Computed values

[Stillinger-Weber (force field)] ordered HgSe0.4Te0.6 in R3m, +2% biaxial strain parallel to (001): atomic volume = 32.1 Å³ per atom